Pt₄Ru₄Mo₄W₃Ta (Immm, #71) by r2SCAN+SOC (remark: doubtful: it includes the strain energy of another functional's geometry) -> energy of mixing from WMoRuPt and TaMoRuPt in the Pmmm structure -4.047 meV/atom